DFT (LDA) gives a parallel bilayer of BN sliding from Ab Bc to Ab Ca stacking (under a vertical pressure of 8 GPa, sites lettered from the bottom, anions in capitals) (remark: not checked against measurements) a lattice constant (fixed at the lone layer's) of 2.489 Å, a change in the electrostatic potential step (vacuum above minus below) of -737.6 mV, a switchable 2D polarization (half the magnitude of the change in the vertical dipole per area) of 3.265 pC/m, a sliding barrier of 14.93 meV per unit cell, a sliding barrier per area of 2.782 meV/Å² and a peak interlayer shear stress of 961 MPa.
rev-vdW-DF2 predicts that 5L WSe2 (AbA BaB AcA CbC BcB) (site order: bottom to top, uppercase = anion) (remark: not checked against measurements) has a lattice constant (fixed at the lone layer's) of 3.299 Å, an interlayer binding energy (per interface) of 22.80 meV/Å², an electrostatic potential step (vacuum above minus below) of -106.6 mV and an out-of-plane 2D polarization (positive upward) of -0.944 pC/m.